{"formula": "ordered Ta0.5Nb0.5W3", "sg": "P4/mmm", "xc": "r2SCAN", "states at Fermi level with spin-orbit coupling [per eV per atom]": 0.38, "cohesive energy with spin-orbit coupling [eV/atom]": 7.51}
{"formula": "AgAlGeO4", "sg": "I-4", "xc": "r2SCAN", "bulk over shear modulus": 2.98, "longitudinal sound speed [km/s]": 5.02, "transverse sound speed [km/s]": 2.42, "mean sound speed [km/s]": 2.72, "Debye temperature [K]": 333, "minimum lattice thermal conductivity [W/(m K)]": 0.93}